Crystal & Space group & System & Functional & Bulk modulus [GPa] \\
\hline
Al$_{2}$Ga$_{2}$P$_{2}$AsSb & Cm, #8 & 2 + 2 superlattice & GFN1-xTB (tight binding) & 66 \\